Calculated properties

| compound | case | theory | remark | result |
|---|---|---|---|---|
| amorphous InGaZnO4 | O atom (bonded to 1 In and 2 Ga; 2.95 Å from the defect) at an O vacancy (charge 0; the missing O was bonded to 3 In and 1 Ga; nearest metals Ga at 1.8 Å, In at 2.0 Å, In at 2.3 Å, In at 2.6 Å and Ga at 3.6 Å) | r²SCAN | such values missed their lab check; a learned potential made the glass; it may ionize in a larger cell | quadrupole coupling C_Q of ¹⁷O 5.69 MHz; field-gradient asymmetry η 0.50 |
| low quartz (O2Si) | copper–nitrogen complex (Cu_i–N_O), charge -1, spin 1/2, about C1 symmetry, nucleus: Si with 4 O at 1.65 to 1.74 Å and 1 Cu at 2.31 Å, 2.31 Å from the atom with the most spin | DD-PBE0 on HSE06 geometries | this charge is never the stable one | net spin on the atom (in its Voronoi cell) 0.268 electrons |